PBEsol + Landauer transport gives Sn at the (310)[001] Σ5 STGB of bcc W (substituting for W, 6.3 solute atoms per nm²) (remark: the same calculation in r2SCAN missed its lab check on pure metals' clean boundaries; the solute changed the boundary's structure; may not be converged) a solute-induced increase in specific grain boundary resistance of 1.66 fΩ m², a specific resistance of 2.69 fΩ m², a mean electron reflection probability of 71.9 % and a Landauer conductance divided by cross-sectional area of 0.2672 ×10¹⁵ S/m².
LAK + Landauer transport predicts that P at the Σ9 symmetric tilt GB in fcc Cu with boundary plane (114) and tilt axis [1-10] (substituting for Cu, 3.69 solute atoms per nm²) (remark: the same calculation in r2SCAN missed its lab check on pure metals' clean boundaries; a lower structure may exist; may not be converged) has a solute-induced increase in specific grain boundary resistance of 0.287 fΩ m², a specific resistance of 0.409 fΩ m², a mean electron reflection probability of 31.6 % and a Landauer conductance divided by cross-sectional area of 0.7728 ×10¹⁵ S/m².
PBEsol + Landauer transport predicts that Mn at the Σ7 (0001) twist grain boundary in hcp Ru (substituting for Ru, 0.75 solute atoms per nm²) (remark: the same calculation in r2SCAN missed its lab check on pure metals' clean boundaries; what a magnetic solute adds depends strongly on the functional; may not be converged) has a solute-induced increase in specific grain boundary resistance of 0.016 fΩ m², a specific resistance of 0.641 fΩ m², a mean electron reflection probability of 51.8 % and a Landauer conductance divided by cross-sectional area of 0.8081 ×10¹⁵ S/m².
r2SCAN + Landauer transport gives silver at the (001) twist boundary (Σ5) of fcc iridium (substituting for Ir, 1.35 solute atoms per nm²) (remark: this method missed its lab check on pure metals' clean boundaries; may not be converged) a solute-induced increase in specific grain boundary resistance of 0.075 fΩ m², a specific resistance of 0.679 fΩ m², a mean electron reflection probability of 57.9 % and a Landauer conductance divided by cross-sectional area of 0.8533 ×10¹⁵ S/m².
PBEsol + Landauer transport gives N at the Σ5 (001) twist grain boundary in fcc Rh (interstitial, 1.38 solute atoms per nm²) (remark: the same calculation in r2SCAN missed its lab check on pure metals' clean boundaries; may not be converged) a solute-induced increase in specific grain boundary resistance of 0.004 fΩ m².